Calculations on NiPdSn2 in Pmn21 with GGA-PBE yield a density of states within about 0.2 eV of the Fermi level of 0.273 states/eV per atom.
Calculations on Fe2Mg2O7Si in P-421m with PBE+U yield a volume of 12.9 Å³ per atom.
With GLLB-SC, we obtain for a sheet of ZrNCl (-1.5% uniaxial strain in its plane, at right angles to a shortest lattice vector) a calculated smallest direct gap of 3.740 eV.
With PET-MAD-S 1.6 (machine-learned potential), we obtain for AgGaSeTe in P3m1 a shear modulus (Hill average) of 11.15 GPa, a Young's modulus (Hill average) of 30.90 GPa, an elastic constant C11 of 63.57 GPa, an elastic constant C12 of 39.58 GPa, an elastic constant C13 of 29.10 GPa and an elastic constant C33 of 83.58 GPa.
With WC, we obtain for Se6TiZr2 in Immm a density of states within about 0.2 eV of the Fermi level of 0.593 states/eV per atom, a spin polarisation near the Fermi level of 64.79 % and a largest spin moment on one atom of 0.578 μB.
With GGA-PBE, we obtain for AlN4Y3 in P-43m a calculated band gap of 0.73 eV.
Calculations on anatase HfO2 in I41/amd with GGA-PBEsol yield an energy relative to the P21/c structure of 39.19 meV/atom.
Calculations on CuK5Sb2 in R-3m (+2.4% biaxial strain in the (0001) plane, other dimensions held) with LDA yield an energy relative to the unstrained cell of 6.218 meV/atom and a mean in-plane stress, positive in tension of 1.194 GPa.